An H atom (of a hydroxyl; nearest O at 0.988 and 1.81 Å; its O has In at 2.06 Å (which has 5 O), In at 2.10 Å (6 O)) at interstitial H (charge +1; as a hydroxyl; nearest metals In at 2.6 Å, In at 2.6 Å, Ga at 2.8 Å, Zn at 3.1 Å and In at 3.1 Å) in InGaZnO4 (amorphous, low density, 5.53 g/cm³) was studied in HSE06 on r²SCAN geometries (remark: such values missed their lab check, which had only other elements; a learned potential made the glass; includes a lasting rearrangement of the glass), where its quadrupole coupling C_Q of ²H equals 0.224 MHz and its field-gradient asymmetry η equals 0.07. an isolated pair of neutral Be and Rh atoms (lowest electronic state found, spin-unrestricted) was studied in scalar-relativistic r²SCAN, where its expectation value of S² (0.125 Å apart) equals 0.76, its expectation value of S² (0.15 Å apart) equals 0.75, its expectation value of S² (0.2 Å apart) equals 0.75, its expectation value of S² (0.25 Å apart) equals 0.75, its expectation value of S² (0.3 Å apart) equals 0.75 and its expectation value of S² (0.35 Å apart) equals 0.75. Within rev-vdW-DF2, an adlayer of atomic N on Si-terminated MnP-type RhSi(011) (axes b < a < c) (1.58 nm² cell) (remark: the surface itself rearranges; at best metastable in rev-vdW-DF2; lies above a mixture of thinner and denser layers in rev-vdW-DF2) is found to have a work function (7.6 per nm²) of 5.46 eV and a mean Bader charge per adsorbate (7.6 per nm²) of -1.76 e. Within ωB97M-V/SMD//B3LYP-D4 with 12 explicit outer waters plus a DLPNO-CCSD(T) correction found without them, the reaction [Sn(OH)4(H2O)2] + HF ⇌ [SnF(OH)3(H2O)2] + H2O in aqueous solution (remark: not checked against measurements, and ωB97M-V/SMD's mean absolute error on binding constants is 1.8 log units) is found to have a log10 of the equilibrium constant at 25 °C of 3.5.